Simulation summary

Y2HfCu4Ge4 [Immm] | r²SCAN | resistivity times mean free path along worst axis: 35.5 ×10⁻¹⁶ Ω m²
BaIrB [Cmce, no. 64] | r²SCAN | resistivity times mean free path along worst axis: 51.1 ×10⁻¹⁶ Ω m²
SrCaCuGa [Amm2, no. 38] | r²SCAN | resistivity times mean free path along worst axis: 51.5 ×10⁻¹⁶ Ω m²
LaCu2SnN [Cmcm] | r²SCAN | resistivity times mean free path along worst axis: 41.9 ×10⁻¹⁶ Ω m²
MnZn [P4/nmm, no. 129] | r²SCAN | resistivity times mean free path along worst axis: 12.8 ×10⁻¹⁶ Ω m²
Sr2Au3Ge [Pmm2, no. 25] | r²SCAN | resistivity times mean free path along worst axis: 24.9 ×10⁻¹⁶ Ω m²
AgIn2Se4 [P-42m] | r2SCAN+rVV10 | resistivity times mean free path along worst axis: 67.7 ×10⁻¹⁶ Ω m²
TaNi2Se2S [P21/m, no. 11] | r2SCAN+rVV10 | resistivity times mean free path along worst axis: 90.4 ×10⁻¹⁶ Ω m²